Simulation summary

* Y6ZnTe3S2 in C2/m, P substituting for Te (site 1 of 2), 1 in 9: HSE06 density of states within about 0.4 eV of the Fermi energy 0.320 states/eV per atom
* gamma-TiAl, Ru incorporated on the Ti sublattice (Ru_Ti), doped with 25% ruthenium: PBEsol+DMFT maximum dynamically screened moment of a d shell in the paramagnetic state 0.259 Bohr magnetons, largest instantaneous d-shell moment m_inst 1.643 Bohr magnetons